{"compound": "β-Si3N4(0001) with 6.0 NH2 and 6.0 NH per nm²", "system": "N atom (in C4H15HfN4; bonded to H, N and Hf; accepting an H bond from N) of the adsorbed product of the step N-Hf(NMe2)3* + N2H4 → N-Hf(NMe2)2(NHNH2)* + HNMe2 (earlier: Hf(NMe2)4 binds at N-H and loses NMe2 as HNMe2), coverage 0.67 per nm²", "method": "r2SCAN on r2SCAN+rVV10 geometries", "remark": "the product may have lower forms", "Bader charge of N (ground state) [e]": -0.95, "Bader charge of N (with the core hole, counting its charge) [e]": -0.91, "adsorbate's gain of Bader electrons with the core hole (which overstates the charge transfer)": 0.19}